Relaxed structures from a DFT study of Cd on Al's site in ScAl7N8 (Cm)

They can include metastable forms and reference structures, such as a clean host or a free molecule. Learned potentials proposed many of the starting structures, and made any amorphous part.

A periodic cell (Al27CdN32Sc4, atomic moments summing to 0.7 μB), relaxed in r2SCAN with forces of up to 0.12 eV/Å left:
64
Lattice="-5.0116 6.3218 5.4805 5.0116 6.3218 -5.4805 -5.0257 6.3218 -5.484" pbc="T T T"
Al 0.017 10.985 -8.221
N -0.654 9.44 -7.446
Al -2.526 9.482 -7.352
Al -2.468 12.612 -7.292
Al -2.555 15.843 -7.309
N -0.586 12.39 -7.16
Al 0.018 6.325 -5.485
N -3.031 9.494 -5.487
Sc -0.03 9.516 -5.515
N 2.03 9.514 -5.505
N -2.981 12.647 -5.472
N -3.064 15.813 -5.453
Al -5 15.811 -5.442
N -5.678 8.022 -4.752
Al -2.419 7.898 -4.608
Al 2.515 7.927 -4.589
N -0.543 7.827 -4.513
N -5.603 10.976 -4.506
Al -2.479 11.084 -4.536
N -0.608 11.138 -4.453
Al -2.479 14.215 -4.546
N -5.617 14.32 -4.503
N -5.618 17.299 -4.492
Al 0.026 4.769 -2.763
Al -4.983 14.242 -2.753
N -3.084 4.731 -2.741
N 1.923 4.754 -2.74
Cd -5.03 7.89 -2.711
N -2.787 7.915 -2.734
Al 0.058 7.896 -2.745
N 1.98 7.892 -2.73
Al -4.991 11.107 -2.742
N -3.084 11.055 -2.726
Al 0.029 11.091 -2.727
N -3.078 14.245 -2.734
N -0.601 6.33 -1.951
N -0.636 12.646 -1.954
N -0.531 3.191 -1.876
Al -2.441 3.166 -1.84
Al -2.479 6.274 -1.822
Al -2.387 9.537 -1.805
N -0.482 9.492 -1.815
N -5.729 9.715 -1.833
Al -7.456 12.656 -1.849
N -5.546 12.688 -1.846
Al -2.512 12.656 -1.847
Al 0.037 3.198 -0.041
N -3.026 6.324 0.015
Sc -0.015 6.333 -0.002
Sc -5.017 9.497 0.011
N -2.936 9.489 -0.01
N -3.054 12.637 -0.002
N -7.945 12.654 -0.02
Al -4.987 6.287 0.076
Al -2.464 4.727 0.942
Al -2.469 7.923 0.939
Al -7.479 11.084 0.929
Al -2.469 11.061 0.936
N -5.613 7.799 0.975
N -5.606 11.18 0.977
N -3.091 4.777 2.742
Al -5 7.891 2.736
N -3.094 7.893 2.742
Sc -5.005 6.317 5.452

A periodic cell (Al27CdN32Sc4, charge +2, atomic moments summing to 0.7 μB), relaxed in r2SCAN with forces of up to 0.11 eV/Å left:
64
Lattice="-5.0116 6.3218 5.4805 5.0116 6.3218 -5.4805 -5.0257 6.3218 -5.484" pbc="T T T"
Al 0.021 10.918 -8.201
N -0.638 9.381 -7.413
Al -2.742 15.74 -7.407
Al -2.509 9.436 -7.335
Al -2.516 12.542 -7.274
N -0.67 12.269 -7.099
N -3.036 6.35 -5.454
N -3.041 9.482 -5.451
Sc -0.02 9.546 -5.493
N 2.06 9.509 -5.462
Al -4.955 9.696 -5.479
N -2.947 15.802 -5.51
N 2.062 6.346 -5.436
N -2.945 12.641 -5.431
Al 0.014 12.585 -5.363
Al -4.945 15.854 -5.436
N -0.485 7.799 -4.574
Al -2.366 7.895 -4.587
N -5.602 11.178 -4.607
Al -2.46 11.084 -4.505
Al -2.443 14.202 -4.525
N -5.629 14.399 -4.491
N -5.576 17.364 -4.511
Al 2.308 7.95 -4.442
N -0.602 11.148 -4.372
N -5.864 8.63 -4.005
Al -4.96 11.137 -2.899
Al 0.054 4.673 -2.775
N -3.07 4.689 -2.734
N 1.933 4.675 -2.749
Al -0.091 7.836 -2.745
N 1.815 7.787 -2.663
N -2.632 7.907 -2.732
N -5.881 9.364 -2.741
N -3.089 11.033 -2.692
Al 0.048 11.101 -2.659
Al -4.992 14.19 -2.743
N -3.072 14.212 -2.723
Cd -4.661 7.514 -2.483
N -0.558 6.21 -1.972
Al -2.441 3.127 -1.814
N -0.527 3.112 -1.779
Al -2.386 6.228 -1.824
Al -2.344 9.511 -1.802
N -0.44 9.494 -1.778
Al -7.485 12.628 -1.809
N -5.55 12.56 -1.819
Al -2.488 12.644 -1.827
N -0.593 12.662 -1.838
Sc -5.12 9.466 -0.175
Sc 0.047 6.478 -0.067
N -3.052 6.34 -0.013
N -3.033 9.494 -0.038
Al -4.929 12.606 -0.001
Sc -0.106 0.176 0.117
Al -2.46 4.792 0.925
Al -2.492 7.934 0.929
Al -2.467 11.022 0.943
Al -7.484 11.09 0.933
N -5.577 11.089 0.922
N -5.559 7.859 0.972
N -3.066 4.76 2.744
Al -4.956 7.882 2.758
N -3.069 7.856 2.752

A periodic cell (Al27CdN32Sc4, charge -3), relaxed in r2SCAN with forces of up to 0.12 eV/Å left:
64
Lattice="-5.0116 6.3218 5.4805 5.0116 6.3218 -5.4805 -5.0257 6.3218 -5.484" pbc="T T T"
Al 0.003 10.999 -8.193
N -0.626 9.332 -7.533
Al -2.476 9.512 -7.369
Al -2.59 15.792 -7.311
Al -2.562 12.533 -7.244
N -0.906 11.838 -6.837
Sc -0.096 9.681 -5.596
N -2.9 6.354 -5.486
Al -4.989 9.496 -5.491
N -3.013 9.511 -5.503
N 1.989 9.534 -5.498
Sc -5 6.373 -5.359
N -3.091 12.674 -5.407
Al -4.977 15.819 -5.401
N -3.052 15.806 -5.421
N -0.438 7.877 -4.657
N -5.747 8.058 -4.667
Al -2.324 7.939 -4.618
Al 2.441 7.938 -4.535
N -5.608 10.951 -4.498
Al -2.443 11.123 -4.541
Al -2.494 14.205 -4.521
N -5.615 14.308 -4.516
N -5.638 17.291 -4.468
N -0.591 11.185 -4.299
Al -0.012 4.732 -2.787
N 1.855 4.705 -2.788
Al -0.198 7.909 -2.768
N -2.417 8.034 -2.804
Al -4.958 14.166 -2.774
N -3.072 4.7 -2.746
N 1.875 7.849 -2.692
Al -4.99 11.044 -2.746
N -3.077 11.069 -2.707
N -3.061 14.219 -2.707
Cd -4.915 7.718 -2.59
Al 0.07 11.122 -2.631
N -0.635 6.251 -1.966
Al -2.593 6.387 -1.892
N -5.778 9.664 -1.879
N -5.537 12.631 -1.868
Al -2.453 3.162 -1.814
N -0.545 3.165 -1.848
Al -2.322 9.552 -1.817
Al -2.473 12.646 -1.818
Al -7.441 12.651 -1.838
N -0.594 12.674 -1.841
N -0.415 9.563 -1.727
Sc -5.017 9.409 -0.074
Al -4.991 6.3 0.04
N -2.987 6.31 0.046
Sc -0.101 6.307 -0.035
N -2.925 9.485 -0.022
Al -4.964 12.638 -0.033
N -3.042 12.622 0.002
Al -2.463 7.922 0.937
Al -2.484 11.047 0.934
Al -7.455 11.082 0.932
N -5.59 11.144 0.928
Al -2.467 4.714 0.962
N -5.638 7.789 1.023
N -3.09 7.89 2.746
N -3.069 4.781 2.769
Al -4.995 7.882 2.766

A periodic cell (Al27CdN32Sc4, charge -2, atomic moments summing to 0.6 μB), relaxed in r2SCAN with forces of up to 0.30 eV/Å left:
64
Lattice="-5.0116 6.3218 5.4805 5.0116 6.3218 -5.4805 -5.0257 6.3218 -5.484" pbc="T T T"
Al 0.007 10.97 -8.207
N -0.654 9.404 -7.445
Al -2.523 9.468 -7.346
Al -2.503 12.587 -7.279
Al -2.614 15.834 -7.301
N -0.686 12.275 -7.14
Sc -5.008 6.33 -5.451
N 1.963 6.302 -5.465
Al -4.988 9.479 -5.471
N -3.02 9.484 -5.479
N 2.031 9.501 -5.487
Sc -0.03 9.552 -5.514
N -3.026 12.642 -5.445
Al -5.018 15.806 -5.435
N -3.096 15.798 -5.425
N -5.685 8.003 -4.655
N -0.491 7.827 -4.566
Al -2.375 7.888 -4.582
Al 2.509 7.915 -4.541
N -5.598 10.951 -4.49
Al -2.474 11.089 -4.526
Al -2.511 14.204 -4.519
N -5.626 14.313 -4.492
N -5.614 17.292 -4.478
N -0.606 11.186 -4.45
Al 0.027 4.728 -2.767
N -2.676 7.916 -2.772
N -3.08 4.722 -2.729
N 1.906 4.715 -2.743
Al -0.029 7.879 -2.748
N 1.917 7.874 -2.707
N -3.086 11.044 -2.71
Al -5.002 11.083 -2.727
Al 0.01 11.104 -2.722
Al -4.993 14.218 -2.744
N -3.095 14.231 -2.699
Cd -4.933 7.88 -2.561
N -0.571 6.274 -1.938
N -0.638 12.643 -1.897
Al -2.443 3.159 -1.817
N -0.535 3.168 -1.829
Al -2.46 6.315 -1.848
Al -2.387 9.48 -1.817
N -0.468 9.512 -1.802
N -5.838 9.773 -1.834
Al -7.457 12.635 -1.842
Al -2.512 12.638 -1.82
N -5.548 12.674 -1.843
Sc -5.004 9.371 -0.076
N -2.98 6.289 0.021
Sc -0.05 6.311 0.007
Al -4.979 6.373 0.013
N -2.89 9.501 0
N -7.93 12.644 -0.011
Al -4.98 12.613 0.003
Al -2.482 7.913 0.925
Al -7.456 11.062 0.932
Al -2.468 11.051 0.948
Al -2.458 4.707 0.962
N -5.589 11.133 0.973
N -5.674 7.785 1.057
N -3.126 4.788 2.74
N -3.1 7.877 2.746
Al -5.013 7.878 2.77

A periodic cell (Al55CdN64Sc8, charge -1), relaxed in r2SCAN:
128
Lattice="-10.0372 -6.3218 -0.0035 10.0372 -6.3218 0.0035 0.0141 -6.3218 10.9645" pbc="T T T"
N -2.94 -9.478 0.007
Al 0.035 -9.495 0.025
N 1.961 -9.481 0.002
Sc 5.009 -9.476 0.004
N -2.651 -6.322 0.014
Sc -0.116 -6.322 0.001
N 2.008 -6.322 0.001
Al 5.032 -6.322 0.035
N 6.989 -6.322 0.021
N -2.94 -3.165 0.007
N 1.961 -3.164 0.002
Sc 5.009 -3.168 0.004
Al 0.035 -3.149 0.025
Al -2.473 -11.051 0.946
Al 2.525 -7.885 0.939
Al 7.564 -7.914 0.949
Al 2.525 -4.759 0.939
Al 2.525 -11.057 0.962
N -0.59 -10.983 0.991
N -0.529 -8.037 1.021
Al -7.512 -7.909 0.958
Al -2.404 -7.937 0.963
N 4.415 -7.798 0.992
N 4.415 -4.846 0.992
Al -2.403 -4.707 0.963
N -0.529 -4.606 1.021
N -0.59 -1.661 0.991
N -5.692 -8.003 1.118
N -5.692 -4.64 1.119
N -3.089 -11.075 2.756
N 1.906 -11.051 2.778
Al 5.05 -11.062 2.784
Al 0.012 -11.048 2.757
N -8.131 -7.915 2.774
Al -4.988 -7.903 2.78
N -3.073 -7.886 2.761
Al 0.054 -7.93 2.766
N 1.954 -7.921 2.772
Al 5.033 -7.89 2.751
N 6.948 -7.891 2.76
N -3.072 -4.758 2.76
Al 5.033 -4.754 2.75
Al 0.053 -4.714 2.766
N 1.954 -4.723 2.772
Al 0.013 -1.595 2.757
Al 2.502 -12.644 3.641
Al -2.516 -9.482 3.645
N -0.637 -9.485 3.554
Al 7.522 -9.484 3.648
N -5.646 -6.322 3.556
Al 2.519 -6.322 3.648
N 4.399 -6.322 3.556
N -0.636 -3.159 3.555
Al -2.457 -12.644 3.659
N -0.544 -12.644 3.668
Al -7.451 -9.474 3.661
N -5.536 -9.491 3.694
Al 2.586 -9.492 3.664
N 4.501 -9.475 3.698
Al -2.432 -6.322 3.658
N -0.512 -6.322 3.668
N -2.959 -12.644 5.485
Al 0.032 -12.644 5.507
N 1.985 -12.644 5.501
Sc 5.017 -12.644 5.488
N -7.977 -9.477 5.48
Al -4.979 -9.473 5.509
N -3.027 -9.479 5.502
Sc -0.007 -9.48 5.482
N 2.06 -9.489 5.484
Al 5.059 -9.493 5.512
N 7.011 -9.487 5.506
Sc 10.031 -9.486 5.485
N -2.949 -6.322 5.482
Al 0.037 -6.322 5.517
N 1.991 -6.322 5.504
Sc 5.002 -6.322 5.496
Al -2.464 -14.21 6.426
Al 2.557 -14.238 6.427
Al -2.464 -11.077 6.426
Al 7.569 -11.08 6.436
Al -7.482 -11.041 6.425
Al 2.558 -11.049 6.427
N -5.605 -10.941 6.433
N 4.433 -8.024 6.436
Al -2.469 -7.886 6.432
Al 2.555 -7.925 6.429
N -0.581 -14.134 6.462
N -0.581 -11.154 6.461
N 4.44 -10.977 6.476
N -5.597 -7.989 6.472
N -0.59 -7.806 6.472
N -0.589 -4.838 6.471
N -3.071 -14.236 8.235
Al 0.055 -14.214 8.216
N 1.954 -14.217 8.233
N -8.123 -11.066 8.224
N -3.071 -11.052 8.235
Al 0.055 -11.074 8.216
N 1.954 -11.071 8.233
Al -4.992 -11.039 8.185
Al 5.04 -11.043 8.24
N 6.954 -11.048 8.247
Al -4.997 -7.922 8.237
N -3.084 -7.918 8.244
Al 0.021 -7.887 8.23
N 1.914 -7.9 8.228
Al 5.045 -7.928 8.189
Al 0.021 -4.757 8.23
N -5.619 -12.644 8.863
N -0.564 -12.644 8.974
N -5.647 -9.492 9.016
N 4.39 -9.474 9.019
N -0.634 -6.322 9.029
Al -2.437 -15.797 9.144
N -0.523 -15.801 9.141
Al 2.511 -15.814 9.122
Al -7.465 -12.644 9.1
Al -2.438 -12.644 9.097
Al 7.521 -12.644 9.132
Al -2.437 -9.49 9.144
N -0.523 -9.488 9.141
Al 2.511 -9.475 9.122
Al 2.559 -12.644 9.153
N 4.487 -12.644 9.152
Cd -4.902 -12.643 10.944
N -7.947 -12.644 10.955
Sc 0.019 -6.322 10.959

A periodic cell (Al55CdN64Sc8, atomic moments summing to 0.7 μB), relaxed in r2SCAN:
128
Lattice="-10.0372 -6.3218 -0.0035 10.0372 -6.3218 0.0035 0.0141 -6.3218 10.9645" pbc="T T T"
Sc -5.038 -9.47 -0.001
N -2.96 -9.472 0.008
Al 0.041 -9.494 0.024
N 1.981 -9.488 0.009
N -2.657 -6.323 0.011
N 2.022 -6.322 0.001
Al 5.041 -6.322 0.027
N 6.996 -6.322 0.02
Sc -5.039 -3.176 0.001
N -2.96 -3.172 0.008
N 1.982 -3.156 0.01
Al 0.04 -3.15 0.025
Al -2.476 -11.048 0.945
Al 2.528 -7.882 0.94
Al 7.561 -7.918 0.948
Al 2.529 -4.762 0.94
Al 2.476 -11.075 0.97
N -0.589 -10.977 0.989
N -0.524 -8.036 1.016
Al -7.564 -7.889 0.966
Al -2.392 -7.938 0.965
N 4.426 -7.813 0.98
N 4.426 -4.831 0.979
Al -2.394 -4.706 0.965
N -0.524 -4.608 1.016
N -0.589 -1.667 0.989
N -5.712 -7.923 1.137
N -5.71 -4.722 1.136
Al 5.042 -7.889 2.745
Al 5.042 -4.755 2.745
N -3.087 -11.073 2.754
N 1.899 -11.054 2.782
Al 5.064 -11.079 2.82
Al 0.003 -11.048 2.761
N -8.138 -7.91 2.779
Al -4.972 -7.884 2.818
N -3.072 -7.883 2.758
Al 0.057 -7.929 2.765
N 1.958 -7.921 2.768
N 6.951 -7.892 2.758
N -3.072 -4.761 2.758
Al 0.056 -4.715 2.765
N 1.957 -4.723 2.768
Al 0.002 -1.594 2.761
N 4.399 -6.321 3.538
Al -2.511 -9.483 3.645
N -0.635 -9.481 3.554
Al 7.526 -9.483 3.648
N -5.65 -6.321 3.581
Al 2.516 -6.322 3.645
N -0.635 -3.162 3.553
Al -2.457 -12.644 3.659
N -0.547 -12.643 3.67
Al 2.493 -12.643 3.656
Al -7.461 -9.474 3.66
N -5.541 -9.487 3.674
Al 2.578 -9.491 3.664
N 4.497 -9.478 3.679
Al -2.421 -6.322 3.662
N -0.507 -6.322 3.665
N -2.964 -12.644 5.482
Al 0.029 -12.644 5.512
N 1.982 -12.644 5.509
Sc 5.021 -12.643 5.513
N -7.975 -9.476 5.477
Al -4.976 -9.47 5.507
N -3.029 -9.478 5.498
Sc -0.005 -9.481 5.481
N 2.063 -9.489 5.481
Al 5.061 -9.495 5.509
N 7.009 -9.487 5.501
Sc 10.032 -9.485 5.485
N -2.947 -6.322 5.482
Al 0.04 -6.322 5.516
N 1.995 -6.322 5.501
Sc 4.998 -6.322 5.486
Al -2.464 -14.21 6.422
Al 2.555 -14.239 6.429
Al -2.464 -11.078 6.422
Al 7.573 -11.078 6.434
Al -7.485 -11.04 6.42
Al 2.555 -11.048 6.428
N -5.605 -10.941 6.427
N 4.433 -8.024 6.43
Al -2.464 -7.887 6.43
Al 2.553 -7.925 6.424
N -0.583 -14.135 6.463
N -0.583 -11.152 6.463
N 4.438 -10.97 6.48
N -5.599 -7.995 6.476
N -0.586 -7.807 6.47
N -0.586 -4.837 6.47
N -3.069 -14.234 8.234
Al 0.058 -14.215 8.215
N 1.958 -14.22 8.237
N -8.119 -11.064 8.222
N -3.069 -11.054 8.235
Al 0.058 -11.073 8.216
N 1.958 -11.068 8.237
Al -4.984 -11.038 8.174
Al 5.047 -11.044 8.241
N 6.957 -11.046 8.246
Al -4.99 -7.922 8.237
N -3.08 -7.92 8.242
Al 0.022 -7.889 8.227
N 1.918 -7.903 8.226
Al 5.054 -7.929 8.177
Al 0.022 -4.755 8.227
N -5.624 -12.646 8.862
N -0.556 -12.644 8.976
N -5.635 -9.495 9.025
N 4.401 -9.471 9.029
N -0.634 -6.322 9.02
Al -2.436 -15.797 9.143
N -0.52 -15.8 9.146
Al 2.514 -15.814 9.119
Al -7.477 -12.645 9.092
Al -2.424 -12.645 9.087
Al 2.564 -12.644 9.15
N 4.492 -12.644 9.15
Al 7.522 -12.644 9.126
Al -2.436 -9.491 9.143
N -0.52 -9.487 9.147
Al 2.514 -9.474 9.119
N -7.966 -12.644 10.947
Cd -4.869 -12.641 10.899
Sc -0.085 -12.644 10.963
Sc 10.027 -12.643 10.954

A periodic cell (Al27CdN32Sc4, charge -1), relaxed in HSE06 with forces of up to 0.18 eV/Å left:
64
Lattice="-5.0116 6.3218 5.4805 5.0116 6.3218 -5.4805 -5.0257 6.3218 -5.484" pbc="T T T"
Al 0.018 11.036 -8.181
N -0.646 9.463 -7.413
Al -2.525 9.477 -7.328
Al -2.46 12.642 -7.305
N -0.547 12.642 -7.297
Al -2.526 15.807 -7.328
N 2.33 6.321 -5.472
Al -4.981 9.471 -5.461
N -3.055 9.492 -5.481
Sc -0.012 9.464 -5.474
N 2.064 9.461 -5.474
Sc -5.035 12.643 -5.458
N -2.969 12.641 -5.48
Al -4.981 15.813 -5.462
N -3.055 15.793 -5.48
Al -2.466 14.215 -4.55
Al -2.524 7.895 -4.519
Al 2.614 7.928 -4.521
N -5.544 8.012 -4.46
N -5.611 10.946 -4.54
Al -2.465 11.068 -4.549
N -0.587 11.152 -4.523
N -5.611 14.339 -4.539
N -5.545 17.271 -4.46
N -0.695 7.987 -4.365
Al -5.01 11.039 -2.78
Al 0.025 11.068 -2.762
Al -5.009 14.245 -2.78
N -3.104 4.726 -2.682
Al 0.015 4.736 -2.699
N 1.935 4.756 -2.725
Al -4.993 7.927 -2.7
N -3.104 7.914 -2.681
Al 0.014 7.904 -2.698
N 1.935 7.884 -2.726
N -3.083 11.049 -2.736
N -3.082 14.236 -2.736
N -5.637 12.642 -2.084
N -0.579 12.643 -1.996
N -0.617 6.319 -1.903
N -5.659 9.499 -1.932
Al -7.498 12.642 -1.858
Al -2.453 12.642 -1.874
N -0.526 3.13 -1.795
Al -2.437 3.151 -1.819
Al -2.507 6.32 -1.829
Al -2.438 9.489 -1.82
N -0.527 9.51 -1.795
Al -4.986 6.321 0.023
N -3.031 6.319 0.027
Sc -5.023 9.499 0.006
N -2.947 9.501 0.006
N -8.023 12.643 -0.01
Cd -4.941 12.641 -0.012
Sc -0.111 12.641 -0.011
Al -2.462 4.713 0.941
Al -2.462 7.927 0.939
N -5.599 7.811 0.958
Al -2.398 11.035 0.959
Al -7.536 11.069 0.961
N -5.707 10.975 1.114
N -3.096 4.732 2.738
Al -4.985 7.895 2.718
N -3.095 7.908 2.737

A periodic cell (Al27CdN32Sc4, charge -2, net moment 1 μB), relaxed in HSE06:
64
Lattice="-5.0116 6.3218 5.4805 5.0116 6.3218 -5.4805 -5.0257 6.3218 -5.484" pbc="T T T"
Al 0 11.037 -8.177
N -0.657 9.465 -7.415
Al -2.533 9.47 -7.331
Al -2.466 12.64 -7.309
N -0.556 12.64 -7.297
Al -2.538 15.8 -7.324
N 2.485 6.354 -5.467
Sc -0.01 9.422 -5.482
N -3.04 9.48 -5.482
N 2.067 9.459 -5.464
N -2.963 12.64 -5.483
Al -5.001 15.811 -5.48
N -3.087 15.782 -5.49
Al -4.964 9.469 -5.436
Sc -5.03 12.634 -5.426
Al -2.454 11.062 -4.563
Al -2.449 14.227 -4.562
N -5.609 14.346 -4.554
Al -2.522 7.865 -4.528
Al 2.642 7.939 -4.509
N -5.597 10.934 -4.512
N -0.576 11.13 -4.548
N -5.54 17.264 -4.46
N -0.684 7.923 -4.386
N -5.516 8.021 -4.44
N -3.056 11.041 -2.761
Al 0.021 11.062 -2.781
Al -5.014 14.259 -2.797
Al 0.002 4.722 -2.665
N 1.929 4.751 -2.728
Al -4.985 7.923 -2.688
N -3.091 7.904 -2.679
Al 0.011 7.882 -2.708
N 1.929 7.878 -2.728
Al -4.998 11.047 -2.711
N -3.079 14.239 -2.743
N -3.137 4.725 -2.647
N -5.709 12.68 -2.181
N -0.577 12.637 -2.03
N -0.615 6.315 -1.875
N -5.686 9.471 -1.937
Al -7.531 12.644 -1.87
Al -2.459 12.636 -1.871
N -0.527 3.112 -1.759
Al -2.437 3.15 -1.812
Al -2.506 6.312 -1.815
Al -2.439 9.488 -1.819
N -0.531 9.502 -1.822
Cd -4.928 12.524 -0.05
Al -4.984 6.325 0.023
N -3.028 6.31 0.035
N -2.91 9.475 0.008
Sc -5.006 9.602 -0.01
N -8.043 12.629 -0.018
Sc -0.156 12.649 -0.02
N -5.586 7.825 0.933
Al -2.46 7.917 0.943
Al -2.409 11.04 0.937
Al -2.449 4.708 0.951
Al -7.601 11.052 0.976
N -5.816 10.911 1.223
N -3.107 4.719 2.733
Al -4.998 7.901 2.698
N -3.116 7.919 2.73

A periodic cell (Al27CdN32Sc4, net moment 1 μB), relaxed in HSE06 with forces of up to 0.13 eV/Å left:
64
Lattice="-5.0116 6.3218 5.4805 5.0116 6.3218 -5.4805 -5.0257 6.3218 -5.484" pbc="T T T"
Al 0.02 11.041 -8.178
N -0.634 9.465 -7.403
Al -2.518 9.474 -7.329
Al -2.451 12.641 -7.301
N -0.545 12.641 -7.296
N 2.342 6.319 -5.479
Sc -0.025 9.448 -5.478
N 2.041 9.45 -5.475
Al -4.976 9.469 -5.465
N -3.036 9.482 -5.475
N -2.967 12.641 -5.48
Al -4.976 15.813 -5.465
N -3.036 15.8 -5.475
Sc -5.035 12.641 -5.433
Al -2.466 11.072 -4.551
Al -2.466 14.21 -4.551
Al -2.582 7.872 -4.514
Al 2.624 7.928 -4.519
N -5.537 8.011 -4.464
N -5.62 10.934 -4.544
N -0.583 11.133 -4.529
N -5.62 14.348 -4.544
N -5.536 17.271 -4.463
N -0.713 7.89 -4.344
Al -5.004 11.028 -2.793
Al 0.035 11.068 -2.766
Al -5.004 14.254 -2.794
N -3.102 4.727 -2.678
Al 0.032 4.752 -2.651
N 1.939 4.755 -2.726
Al -4.992 7.92 -2.698
N -3.103 7.912 -2.677
Al 0.032 7.886 -2.651
N 1.939 7.884 -2.726
N -3.082 11.048 -2.74
N -3.081 14.234 -2.74
N -5.636 12.641 -2.102
N -0.576 12.641 -2.009
N -0.617 6.319 -1.877
N -5.646 9.495 -1.922
Al -7.504 12.641 -1.872
Al -2.445 12.641 -1.889
Al -2.449 3.146 -1.819
N -0.531 3.134 -1.811
Al -2.511 6.32 -1.816
Al -7.53 9.486 -1.848
Al -2.449 9.492 -1.819
N -0.531 9.504 -1.811
Cd -4.89 12.641 -0.082
Al -4.985 6.319 0.022
N -3.036 6.319 0.03
Sc -5.036 9.513 0.003
N -2.971 9.51 0.005
N -8.03 12.641 -0.026
Sc -0.121 12.641 -0.023
Al -2.472 4.709 0.935
Al -2.473 7.929 0.935
N -5.595 7.828 0.952
Al -2.387 11.032 0.961
Al -7.594 11.088 0.966
N -5.725 11.071 1.137
N -3.09 4.726 2.735
Al -4.977 7.892 2.714
N -3.089 7.913 2.735

A periodic cell (Al27CdN32Sc4, charge +1), relaxed in HSE06 with forces of up to 0.23 eV/Å left:
64
Lattice="-5.0116 6.3218 5.4805 5.0116 6.3218 -5.4805 -5.0257 6.3218 -5.484" pbc="T T T"
Al 0.031 11.046 -8.144
Al -2.502 9.471 -7.332
N -0.605 9.462 -7.337
Al -2.438 12.645 -7.284
N -0.544 12.644 -7.289
Al -4.945 9.448 -5.49
N -2.959 9.425 -5.455
N 1.964 9.406 -5.48
N -2.943 12.645 -5.462
Al -4.946 15.841 -5.49
N -2.96 15.865 -5.454
Sc -0.108 9.283 -5.402
Sc -5.021 12.645 -5.29
N -5.641 10.867 -4.566
Al -2.436 11.058 -4.562
N -0.553 11.065 -4.571
Al -2.436 14.231 -4.562
N -5.641 14.423 -4.566
Al -2.647 7.761 -4.51
Al 2.647 7.933 -4.509
N -5.514 8.017 -4.448
N -5.514 17.272 -4.448
N -0.765 5.452 -4.266
N -0.765 7.196 -4.267
Al -5.011 10.988 -2.833
N -3.081 11.05 -2.766
Al 0.057 11.048 -2.8
N -3.081 14.239 -2.766
Al -5.011 14.301 -2.833
N -3.09 4.745 -2.668
N 1.937 4.763 -2.721
Al -4.98 7.921 -2.664
N -3.09 7.9 -2.668
N 1.937 7.883 -2.721
Al 0.034 4.855 -2.59
Al 0.034 7.792 -2.59
N -5.67 12.645 -2.252
N -0.542 12.645 -2.086
Al -2.383 12.644 -1.97
N -0.534 3.172 -1.867
Al -7.514 9.496 -1.851
N -5.617 9.505 -1.857
N -0.536 9.475 -1.866
Al -7.536 12.644 -1.92
Al -2.474 3.149 -1.82
Al -2.502 6.323 -1.762
Al -2.475 9.496 -1.819
N -0.608 6.323 -1.695
Cd -4.646 12.643 -0.434
N -8.135 12.645 -0.11
Sc -0.192 12.645 -0.054
Al -4.986 6.322 0.023
N -3.049 9.561 0.001
N -2.564 12.644 -0.032
N -3.053 6.323 0.058
Sc -5.121 9.684 0.078
Al -2.5 4.681 0.912
N -5.565 7.901 0.909
Al -2.5 7.964 0.912
Al -2.364 11.033 0.972
Al -7.659 11.207 0.97
N -3.081 4.706 2.716
Al -4.955 7.919 2.68
N -3.081 7.939 2.717

A periodic cell (Al27CdN32Sc4, charge -3), relaxed in HSE06:
64
Lattice="-5.0116 6.3218 5.4805 5.0116 6.3218 -5.4805 -5.0257 6.3218 -5.484" pbc="T T T"
Al 0.029 11.045 -8.166
N -0.662 9.481 -7.421
Al -2.529 9.473 -7.333
Al -2.482 12.642 -7.271
N -0.56 12.642 -7.284
Al -2.529 15.811 -7.333
Al -4.939 9.403 -5.496
Sc -0.01 9.352 -5.482
N 2.066 9.444 -5.461
N -3.025 9.461 -5.495
N -3.013 12.642 -5.456
N -3.025 15.823 -5.495
Al -4.939 15.881 -5.496
N 2.557 6.32 -5.409
Sc -5.123 12.642 -5.239
N -5.588 10.792 -4.588
Al -2.467 11.057 -4.571
N -0.586 11.121 -4.581
Al -2.467 14.227 -4.571
N -5.588 14.493 -4.588
Al -2.52 7.865 -4.523
Al 2.657 7.924 -4.499
N -5.488 7.987 -4.444
N -5.488 17.297 -4.443
N -0.711 7.947 -4.285
N -5.928 12.642 -2.859
Al -5.019 11.036 -2.786
N -3.073 11.022 -2.768
Al -0.024 11.065 -2.804
Al -5.019 14.247 -2.787
N -3.073 14.262 -2.768
N -3.095 4.743 -2.661
N 1.939 4.76 -2.706
Al -4.982 7.917 -2.686
N -3.096 7.898 -2.661
N 1.939 7.88 -2.706
Al 0.014 4.755 -2.636
Al 0.014 7.885 -2.636
N -0.636 12.642 -2.057
Al -7.54 12.642 -1.98
N -5.673 9.481 -1.94
Al -2.442 3.147 -1.808
N -0.539 3.106 -1.802
Al -2.476 6.32 -1.792
N -0.593 6.32 -1.786
Al -2.442 9.493 -1.808
N -0.539 9.534 -1.803
Al -2.564 12.642 -1.82
Cd -4.959 12.642 -0.164
N -7.998 12.642 -0.081
Sc -0.16 12.642 -0.05
Al -4.972 6.32 0.021
N -3.017 6.32 0.044
N -2.946 9.518 0.02
Sc -5.022 9.611 -0.002
N -5.598 7.841 0.899
Al -2.419 4.706 0.972
Al -2.419 7.934 0.971
Al -2.355 11.038 0.981
Al -7.532 11.097 0.958
N -5.722 11.015 1.196
N -3.163 4.685 2.722
Al -5.035 7.897 2.676
N -3.163 7.955 2.722
